First-principles data

NiCu3 in Pm-3m, in the unit cell of NiPt3 by r²SCAN+SOC -> largest single-site spin moment (m_max) 0.021 μB
NbTi3C2Si2 in Pmm2 by GGA-PBEsol (remark: without LO-TO splitting) -> ω_max(Γ) 694 cm^-1
TiAgCuSn in F-43m by r²SCAN -> electronic DOS in a window of about ±0.2 eV centered on the Fermi energy 0.709 states/eV per atom, average Fermi velocity 2.915 10⁵ m/s
half-Heusler ZrRuTe by PET-OMat-S (machine-learned potential) -> lowest ω_opt(Γ) (< 0 if imaginary) 173.6 cm^-1
PbHg2ZnTe4 in P-4m2 by PET-OMat-S (machine-learned potential) (remark: without LO-TO splitting) -> ω_max(Γ) 159 cm^-1
InTaO4 (indium tantalate) in Cmmm by GGA-PBEsol -> formation energy per atom -2.4 eV atom⁻¹
FrFeF6 in R-3, in the unit cell of FrOsF6 by r²SCAN (remark: without LO-TO splitting) -> ω_max(Γ) 677 cm^-1
TaAl in Cmcm by r²SCAN -> atomic volume 17 A^3/atom
SbAsO4 in I41/a by PET-OMAD-S (machine-learned potential) -> lowest ω_opt(Γ) (< 0 if imaginary) -53.01 cm^-1
CaMgAu2Al in I-4m2 by r²SCAN -> formation energy per atom -0.7 eV atom⁻¹
In2Se in P-3m1 by r²SCAN -> electronic DOS in a window of about ±0.2 eV centered on the Fermi energy 0.288 states/eV per atom, average Fermi velocity 8.476 10⁵ m/s
Sc2YAl2N5 in R3m by r²SCAN0 -> calculated smallest direct gap 3.198 eV